Computed values

orthorhombic Hf2Nb2CN3 (Pmm2)
functional: PBEsol
formation enthalpy: -1.4 eV/atom

Ti2Ni2Cu2InAl (P-4m2)
functional: PBEsol
remark: without LO-TO splitting
top zone-centre optical mode: 326 cm-1